First-principles data

HSE06 hybrid DFT run on cubic diamond (C), substitutional Ni (NiC), charge state +1, total spin 1/2, approximate point group C2v finished: integrated spin density summed over all C sites = 0.71 electrons, integrated spin density summed over all Ni sites = 0.29 electrons
DD-PBE0 on HSE06 geometries run on 3C-SiC (F-43m, No. 216), Co replacing Si (CoSi), 3C structure, Q = -2, electron spin 3/2, defect symmetry roughly Td (-43m) finished: integrated spin density summed over all C sites = 0.44 electrons, integrated spin density summed over all Co sites = 2.29 electrons, integrated spin density summed over all Si sites = 0.27 electrons